Calculated properties

When C16H8F6O2 [P21/c] is calculated with r2SCAN+rVV10, the electron effective mass is 3.10 electron masses. We ran r²SCAN on Ba2AuSn2 [C2/m] and found that its shear modulus is 18.3 GPa, its Young's modulus is 46.9 GPa, its Poisson ratio is 0.28, its density is 6.76 g/cm³, its hydrostatic bulk modulus is 34.6 GPa and its universal anisotropy index is 0.57.